First-principles data

| Compound | Space group | Functional | Result |
|---|---|---|---|
| AlHg₂NaF₈ | C2/m, no. 12 | r2SCAN shifted to the HSE06 gap | direct absorption onset at α = 1 μm⁻¹ 4.88 eV; calculated absorption onset energy minus bandgap 0.73 eV; direct absorption onset at α = 10 μm⁻¹ 5.96 eV; direct optical absorption coefficient α at λ = 589 nm 0.00 per μm; η_max of an ideal 0.5 μm thick solar cell (direct transitions only) 0.0 % |
| Fe₃ZrGe₂ | P6₃/mmc, no. 194 | r2SCAN | abs. cross section per particle volume (small sphere in water, 400–700 nm) 17 μm²/μm³; abs. cross section per particle volume (small sphere in water, 700–1350 nm) 4.8 μm²/μm³ |
| HgK₂O₂ | I4/mmm, no. 139 | r2SCAN | EFG Vzz (K) 2.56 ×10²¹ V/m²; η of the EFG at K 0.00; abs(CQ) for K 3.73 MHz; K NQR frequency ν_NQR (highest line) 1.86 MHz; EFG Vzz (O) 14.3 ×10²¹ V/m²; η of the EFG at O 0.00 |
| CrFeO₄F | C2/c, no. 15 | r2SCAN+U | n(Fe 3d) per atom summed over filled states 5.5; mean energy of the filled iron 3d states measured from the valence band edge -5.65 eV; n(Cr 3d) per atom summed over filled states 3.9; mean energy of the filled chromium 3d states measured from the valence band edge -3.71 eV; n(O 2p) per atom summed over filled states 4.7; mean energy of the filled oxygen 2p states measured from the valence band edge -2.29 eV |